Calculated properties

With r²SCAN, we obtain for orthorhombic AuZn4Ga (Imma) an imaginary part of the dielectric constant due to interband transitions at 3 eV of 15 and an imaginary part of the dielectric constant due to interband transitions at 5 eV of 2.8.

Calculations on SrEu2(AsO4)2 (R-3m) with r²SCAN yield a formation energy of -2.48 eV/atom.

Calculations on SbTe2 (Cmce) with r2SCAN+rVV10 yield a theoretical band gap of 0.00 eV.

With r²SCAN, we obtain for SrRh4Sn6 (I-42m) an unscreened plasma energy of the conduction electrons of 2.87 eV, an unscreened plasma energy (minimum over polarisation directions) of 1.91 eV, a ħω of the lowest plasmon of 14.38 eV, a total solar absorptance of an opaque surface of 51 %, a visible light transmittance of a 10 nm film of 18 % and a spectral width of the indefinite-permittivity range of 0.00 eV.

Calculations on monoclinic Na2Ga2Te3Se (C2) with r²SCAN yield a r2SCAN band gap before spin-orbit correction of 2.10 eV.

Calculations on monoclinic C7H6N4O2 (P2_1/c) with r2SCAN+rVV10 yield a formation energy of -0.25 eV/atom.

With r²SCAN, we obtain for Ba2Pd4GaGe3 (P-4m2) a density of states at the Fermi level of 0.66 per eV per atom.

With r2SCAN+rVV10, we obtain for monoclinic Cs4AuHCl2 (P2/m) a first-neighbor distance r(Cs–H) of 3.35 Å, a first-neighbor distance r(Cs–Cl) of 3.39 Å and a first-neighbor distance r(Cs–Au) of 3.49 Å.